First-principles data

An In atom (bonded to 4 O; to 5 O without the defect; 2.16 Å from the defect) at an O vacancy (charge 0; the missing O was bonded to 2 In and 1 Zn; nearest metals In at 1.3 Å, In at 2.2 Å, Zn at 2.8 Å, Ga at 3.2 Å and In at 3.5 Å) in amorphous mixed oxide of indium, gallium and zinc in the atomic proportions 3:1:1 was studied in DFT (r2SCAN) (remark: not checked against measurements; a learned potential made the glass; includes a lasting rearrangement of the glass; with the core hole its sign may differ), where its In 1s XPS binding energy shift (initial-state approximation) referenced to the mean of all In sites in the defect-free film equals 0.18 eV and its initial-state In 1s core-level binding energy shift relative to the same atom in the defect-free structure equals 0.40 eV.

An In atom (bonded to 5 O; 3.79 Å from the defect) at an O vacancy (charge 0; the missing O was bonded to 1 In and 2 Ga; nearest metals Ga at 1.4 Å, Ga at 1.7 Å, In at 2.3 Å, Ga at 3.5 Å and Zn at 3.6 Å) in amorphous mixed oxide of indium, gallium and zinc in the atomic proportions 2:3:1 was studied in DFT (r2SCAN) (remark: not checked against measurements; a learned potential made the glass; with the core hole its sign may differ), where its In 1s XPS binding energy shift (initial-state approximation) referenced to the mean of all In sites in the defect-free film equals -0.02 eV and its initial-state In 1s core-level binding energy shift relative to the same atom in the defect-free structure equals -0.04 eV.

Within DFT (r2SCAN), an In atom (neighbours O at 2.08, 2.18, 2.27, 2.30, 2.50 and 2.60 Å; H at 1.84 Å; nearest metal Ga at 3.06 Å; 1.84 Å from the defect) at an O vacancy holding one H (charge -1; as H on metal; the missing O was bonded to 2 In and 1 Ga; nearest metals In at 1.9 Å, In at 2.1 Å, Ga at 2.9 Å, In at 3.1 Å and Ga at 3.2 Å) in amorphous mixed oxide of indium, gallium and zinc in the atomic proportions 4:2:3 (remark: not checked against measurements; a learned potential made the glass; it may ionize in a larger cell; metals trap two of the electrons, and in HSE06 such forms are almost never as stable as charge +1; includes a lasting rearrangement of the glass; without the cell's charged background, about 0.2 eV higher per unit of positive charge; with the core hole its sign may differ) is found to have an In 1s XPS binding energy shift (initial-state approximation) referenced to the mean of all In sites in the defect-free film of 0.50 eV and an initial-state In 1s core-level binding energy shift relative to the same atom in the defect-free structure of 0.45 eV.

Within DFT (r2SCAN), an In atom (bonded to 5 O; 3.46 Å from the defect) at interstitial H (charge -1; as H on metal; nearest metals Zn at 1.6 Å, Ga at 2.2 Å, Zn at 2.7 Å, Ga at 2.9 Å and In at 3.0 Å) in amorphous mixed oxide of indium, gallium and zinc in the atomic proportions 1:3:2 (remark: not checked against measurements; a learned potential made the glass; usually not the lowest form at this charge; without the cell's charged background, about 0.2 eV higher per unit of positive charge; with the core hole its sign may differ) is found to have an In 1s XPS binding energy shift (initial-state approximation) referenced to the mean of all In sites in the defect-free film of -0.31 eV and an initial-state In 1s core-level binding energy shift relative to the same atom in the defect-free structure of 0.10 eV.

An In atom (bonded to 5 O; to 6 O without the defect; 2.52 Å from the defect) at an O vacancy (charge 0; the missing O was bonded to 2 In and 2 Zn; nearest metals Zn at 1.7 Å, In at 2.0 Å, Zn at 2.3 Å, In at 2.5 Å and In at 3.2 Å) in amorphous mixed oxide of indium, gallium and zinc in the atomic proportions 3:1:2 was studied in DFT (r2SCAN) (remark: not checked against measurements; a learned potential made the glass; it may ionize in a larger cell; with the core hole its sign may differ), where its In 1s XPS binding energy shift (initial-state approximation) referenced to the mean of all In sites in the defect-free film equals -0.14 eV and its initial-state In 1s core-level binding energy shift relative to the same atom in the defect-free structure equals 0.15 eV.

Within DFT (r2SCAN), an In atom (bonded to 6 O; to 5 O without the defect; 3.79 Å from the defect) at an O vacancy (charge +2; the missing O was bonded to 2 In and 1 Ga; nearest metals In at 2.3 Å, Ga at 2.4 Å, In at 2.4 Å, In at 2.7 Å and Ga at 3.5 Å) in amorphous In-Ga-Zn oxide (In:Ga:Zn = 2:1:1) (remark: not checked against measurements; a learned potential made the glass; includes a lasting rearrangement of the glass; without the cell's charged background, about 0.2 eV higher per unit of positive charge; with the core hole its sign may differ) is found to have an In 1s XPS binding energy shift (initial-state approximation) referenced to the mean of all In sites in the defect-free film of 0.01 eV and an initial-state In 1s core-level binding energy shift relative to the same atom in the defect-free structure of -0.06 eV.

An In atom (bonded to 5 O; 2.91 Å from the defect) at interstitial H (charge -1; as a hydroxyl; nearest metals Zn at 2.4 Å, Zn at 2.5 Å, In at 2.6 Å, Zn at 2.7 Å and In at 2.9 Å) in non-crystalline In-Zn oxide of metal composition In:Zn = 1:5 was studied in DFT (r2SCAN) (remark: not checked against measurements; a learned potential made the glass; it may ionize in a larger cell; metals trap two of the electrons, and in HSE06 such forms are almost never as stable as charge +1; without the cell's charged background, about 0.2 eV higher per unit of positive charge; with the core hole its sign may differ), where its In 1s XPS binding energy shift (initial-state approximation) referenced to the mean of all In sites in the defect-free film equals -0.12 eV and its initial-state In 1s core-level binding energy shift relative to the same atom in the defect-free structure equals 0.01 eV.

An In atom (bonded to 5 O; to 6 O without the defect; 2.52 Å from the defect) at an O vacancy (charge +2; the missing O was bonded to 1 In, 2 Ga and 1 Zn; nearest metals Ga at 2.1 Å, Ga at 2.2 Å, In at 2.5 Å, Zn at 2.8 Å and Ga at 3.7 Å) in amorphous InGaZnO$_4$ with a low mass density of 5.53 g cm⁻³ was studied in DFT (r2SCAN) (remark: not checked against measurements; a learned potential made the glass; without the cell's charged background, about 0.2 eV higher per unit of positive charge; with the core hole its sign may differ), where its In 1s XPS binding energy shift (initial-state approximation) referenced to the mean of all In sites in the defect-free film equals 0.22 eV and its initial-state In 1s core-level binding energy shift relative to the same atom in the defect-free structure equals 0.14 eV.

An In atom (with a share of the trapped electrons; neighbours O at 2.10, 2.12, 2.32 and 2.40 Å; nearest metal In at 2.77 Å; 2.47 Å from the defect) at interstitial H (charge -1; as a hydroxyl; nearest metals In at 2.5 Å, In at 2.7 Å, Ga at 2.8 Å, In at 2.8 Å and In at 2.9 Å) in amorphous mixed oxide of indium, gallium and zinc in the atomic proportions 2:2:1 was studied in DFT (r2SCAN) (remark: not checked against measurements; a learned potential made the glass; metals trap two of the electrons, and in HSE06 such forms are almost never as stable as charge +1; without the cell's charged background, about 0.2 eV higher per unit of positive charge; with the core hole its sign may differ), where its In 1s XPS binding energy shift (initial-state approximation) referenced to the mean of all In sites in the defect-free film equals 0.22 eV and its initial-state In 1s core-level binding energy shift relative to the same atom in the defect-free structure equals -0.04 eV.

An In atom (bonded to 5 O; 3.85 Å from the defect) at interstitial H (charge -1; as a hydroxyl; nearest metals In at 2.5 Å, In at 2.8 Å, In at 2.8 Å, In at 3.1 Å and In at 3.4 Å) in non-crystalline In-Zn oxide of metal composition In:Zn = 2:1 was studied in DFT (r2SCAN) (remark: not checked against measurements; a learned potential made the glass; metals trap two of the electrons, and in HSE06 such forms are almost never as stable as charge +1; includes a lasting rearrangement of the glass; without the cell's charged background, about 0.2 eV higher per unit of positive charge; with the core hole its sign may differ), where its In 1s XPS binding energy shift (initial-state approximation) referenced to the mean of all In sites in the defect-free film equals 0.26 eV and its initial-state In 1s core-level binding energy shift relative to the same atom in the defect-free structure equals -0.02 eV.

Within DFT (r2SCAN), an In atom (bonded to 5 O; to 6 O without the defect; 2.21 Å from the defect) at an O vacancy (charge +2; the missing O was bonded to 2 In and 1 Ga; nearest metals In at 2.0 Å, In at 2.2 Å, Ga at 2.3 Å, In at 3.6 Å and Zn at 3.8 Å) in amorphous mixed oxide of indium, gallium and zinc in the atomic proportions 10:1:1 (remark: not checked against measurements; a learned potential made the glass; includes a lasting rearrangement of the glass; without the cell's charged background, about 0.2 eV higher per unit of positive charge; with the core hole its sign may differ) is found to have an In 1s XPS binding energy shift (initial-state approximation) referenced to the mean of all In sites in the defect-free film of 0.28 eV and an initial-state In 1s core-level binding energy shift relative to the same atom in the defect-free structure of 0.29 eV.

Within DFT (r2SCAN), an In atom (bonded to 6 O; 3.43 Å from the defect) at an O vacancy (charge 0; the missing O was bonded to 2 In and 2 Zn; nearest metals Zn at 1.6 Å, In at 2.0 Å, Zn at 2.1 Å, In at 2.3 Å and Zn at 3.4 Å) in non-crystalline In-Zn oxide of metal composition In:Zn = 1:1 (remark: not checked against measurements; a learned potential made the glass; it may ionize in a larger cell; with the core hole its sign may differ) is found to have an In 1s XPS binding energy shift (initial-state approximation) referenced to the mean of all In sites in the defect-free film of -0.21 eV and an initial-state In 1s core-level binding energy shift relative to the same atom in the defect-free structure of 0.00 eV.

An In atom (neighbours O at 2.01, 2.06, 2.11 and 2.15 Å; nearest metal Ga at 3.27 Å; 3.5 Å from the defect) at interstitial H (charge +1; as a hydroxyl; nearest metals Ga at 2.4 Å, Ga at 2.7 Å, In at 2.8 Å, Ga at 3.1 Å and Ga at 3.4 Å) in amorphous In-Ga-Zn oxide (In:Ga:Zn = 3:2:1) was studied in DFT (r2SCAN) (remark: not checked against measurements; a learned potential made the glass; without the cell's charged background, about 0.2 eV higher per unit of positive charge; with the core hole its sign may differ), where its In 1s XPS binding energy shift (initial-state approximation) referenced to the mean of all In sites in the defect-free film equals 0.65 eV and its initial-state In 1s core-level binding energy shift relative to the same atom in the defect-free structure equals 0.57 eV.

Within DFT (r2SCAN), an In atom (bonded to 6 O; 3.14 Å from the defect) at interstitial H (charge +1; as a hydroxyl; nearest metals Ga at 2.3 Å, In at 2.6 Å, In at 2.8 Å, In at 3.0 Å and In at 3.0 Å) in non-crystalline In-Ga oxide of metal composition In:Ga = 3:1 (remark: not checked against measurements; a learned potential made the glass; without the cell's charged background, about 0.2 eV higher per unit of positive charge; with the core hole its sign may differ) is found to have an In 1s XPS binding energy shift (initial-state approximation) referenced to the mean of all In sites in the defect-free film of -0.40 eV and an initial-state In 1s core-level binding energy shift relative to the same atom in the defect-free structure of 0.10 eV.

Within DFT (r2SCAN), an In atom (bonded to 6 O; 3.64 Å from the defect) at an O vacancy holding one H (charge -1; as H on metal; the missing O was bonded to 2 In and 2 Zn; nearest metals In at 1.7 Å, Zn at 1.9 Å, Zn at 2.0 Å, Zn at 2.6 Å and Zn at 3.3 Å) in amorphous In-Ga-Zn oxide (In:Ga:Zn = 1:1:2) (remark: not checked against measurements; a learned potential made the glass; it may ionize in a larger cell; metals trap two of the electrons, and in HSE06 such forms are almost never as stable as charge +1; includes a lasting rearrangement of the glass; without the cell's charged background, about 0.2 eV higher per unit of positive charge; with the core hole its sign may differ) is found to have an In 1s XPS binding energy shift (initial-state approximation) referenced to the mean of all In sites in the defect-free film of -0.07 eV and an initial-state In 1s core-level binding energy shift relative to the same atom in the defect-free structure of 0.10 eV.

An In atom (bonded to 5 O; 3.82 Å from the defect) at interstitial H (charge +1; as a hydroxyl; nearest metals Zn at 2.4 Å, Zn at 2.4 Å, In at 2.7 Å, In at 2.8 Å and In at 2.8 Å) in amorphous mixed oxide of indium, gallium and zinc in the atomic proportions 2:1:3 was studied in DFT (r2SCAN) (remark: not checked against measurements; a learned potential made the glass; without the cell's charged background, about 0.2 eV higher per unit of positive charge; with the core hole its sign may differ), where its In 1s XPS binding energy shift (initial-state approximation) referenced to the mean of all In sites in the defect-free film equals 0.06 eV and its initial-state In 1s core-level binding energy shift relative to the same atom in the defect-free structure equals 0.14 eV.

Within DFT (r2SCAN), an In atom (bonded to 5 O; to 6 O without the defect; 2.74 Å from the defect) at interstitial H (charge -1; as a hydroxyl; nearest metals In at 2.6 Å, In at 2.7 Å, In at 2.7 Å, In at 3.2 Å and In at 3.2 Å) in am-In$_2$O$_3$ (remark: not checked against measurements; a learned potential made the glass; it may ionize in a larger cell; metals trap two of the electrons, and in HSE06 such forms are almost never as stable as charge +1; includes a lasting rearrangement of the glass; without the cell's charged background, about 0.2 eV higher per unit of positive charge; with the core hole its sign may differ) is found to have an In 1s XPS binding energy shift (initial-state approximation) referenced to the mean of all In sites in the defect-free film of 0.58 eV and an initial-state In 1s core-level binding energy shift relative to the same atom in the defect-free structure of 0.49 eV.

Within DFT (r2SCAN), an In atom (neighbours O at 2.08, 2.12, 2.13, 2.15, 2.26 and 2.46 Å; nearest metal Zn at 3.02 Å) in amorphous In-Ga-Zn oxide (In:Ga:Zn = 5:1:6) (defect-free, quenched sample 4) (remark: not checked against measurements; a learned potential made the glass) is found to have an In 1s XPS binding energy shift (initial-state approximation) referenced to the mean of all In sites in the defect-free film of -0.31 eV.

Within DFT (r2SCAN), an In atom (bonded to 6 O; to 5 O without the defect; 2.66 Å from the defect) at interstitial H (charge +1; as a hydroxyl; nearest metals In at 2.6 Å, Zn at 2.7 Å, In at 2.7 Å, In at 2.7 Å and In at 2.8 Å) in amorphous mixed oxide of indium, gallium and zinc in the atomic proportions 2:1:2 (remark: not checked against measurements; a learned potential made the glass; without the cell's charged background, about 0.2 eV higher per unit of positive charge; with the core hole its sign may differ) is found to have an In 1s XPS binding energy shift (initial-state approximation) referenced to the mean of all In sites in the defect-free film of 0.09 eV and an initial-state In 1s core-level binding energy shift relative to the same atom in the defect-free structure of 0.26 eV.

Within DFT (r2SCAN), an In atom (bonded to 5 O; 3.91 Å from the defect) (the lower in shift of 2 such) at an O vacancy (charge 0; the missing O was bonded to 2 In and 3 Zn; nearest metals Zn at 2.0 Å, In at 2.0 Å, Zn at 2.1 Å, In at 2.2 Å and Zn at 2.5 Å) in non-crystalline In-Zn oxide of metal composition In:Zn = 1:2 (remark: not checked against measurements; a learned potential made the glass; it may ionize in a larger cell; with the core hole its sign may differ) is found to have an In 1s XPS binding energy shift (initial-state approximation) referenced to the mean of all In sites in the defect-free film of -0.07 eV and an initial-state In 1s core-level binding energy shift relative to the same atom in the defect-free structure of -0.06 eV.

Within DFT (r2SCAN), an In atom (bonded to 5 O; 3.72 Å from the defect) at interstitial H (charge +1; as a hydroxyl; nearest metals Ga at 2.5 Å, Ga at 2.6 Å, In at 2.7 Å, In at 2.8 Å and In at 2.9 Å) in amorphous In-Ga oxide (In:Ga = 2:1) (remark: not checked against measurements; a learned potential made the glass; without the cell's charged background, about 0.2 eV higher per unit of positive charge; with the core hole its sign may differ) is found to have an In 1s XPS binding energy shift (initial-state approximation) referenced to the mean of all In sites in the defect-free film of 0.26 eV and an initial-state In 1s core-level binding energy shift relative to the same atom in the defect-free structure of 0.01 eV.

Within DFT (r2SCAN), an In atom (neighbours O at 2.07, 2.07, 2.13, 2.16 and 2.42 Å; nearest metal In at 3.31 Å; 2.84 Å from the defect) at interstitial H (charge +1; as a hydroxyl; nearest metals In at 2.7 Å, In at 2.7 Å, In at 2.8 Å, In at 3.0 Å and In at 3.1 Å) in amorphous mixed oxide of indium, gallium and zinc in the atomic proportions 4:1:1 (remark: not checked against measurements; a learned potential made the glass; the structure isn't a minimum in HSE06; includes a lasting rearrangement of the glass; without the cell's charged background, about 0.2 eV higher per unit of positive charge; with the core hole its sign may differ) is found to have an In 1s XPS binding energy shift (initial-state approximation) referenced to the mean of all In sites in the defect-free film of 0.36 eV and an initial-state In 1s core-level binding energy shift relative to the same atom in the defect-free structure of -0.34 eV.

An In atom (bonded to 5 O; to 6 O without the defect; 2.49 Å from the defect) at an O vacancy holding one H (charge +1; as H on metal; the missing O was bonded to 2 In, 1 Ga and 1 Zn; nearest metals Ga at 2.0 Å, In at 2.3 Å, In at 2.5 Å, Zn at 2.5 Å and In at 3.4 Å) in amorphous mixed oxide of indium, gallium and zinc in the atomic proportions 5:1:3 was studied in DFT (r2SCAN) (remark: not checked against measurements; a learned potential made the glass; without the cell's charged background, about 0.2 eV higher per unit of positive charge; with the core hole its sign may differ), where its In 1s XPS binding energy shift (initial-state approximation) referenced to the mean of all In sites in the defect-free film equals 0.59 eV and its initial-state In 1s core-level binding energy shift relative to the same atom in the defect-free structure equals 0.39 eV.

Within DFT (r2SCAN), an In atom (bonded to 6 O; 2.79 Å from the defect) at interstitial H (charge +1; as a hydroxyl; nearest metals Zn at 2.5 Å, In at 2.6 Å, Ga at 2.7 Å, In at 2.8 Å and Zn at 2.9 Å) in amorphous mixed oxide of indium, gallium and zinc in the atomic proportions 1:1:4 (remark: not checked against measurements; a learned potential made the glass; without the cell's charged background, about 0.2 eV higher per unit of positive charge; with the core hole its sign may differ) is found to have an In 1s XPS binding energy shift (initial-state approximation) referenced to the mean of all In sites in the defect-free film of 0.09 eV and an initial-state In 1s core-level binding energy shift relative to the same atom in the defect-free structure of 0.07 eV.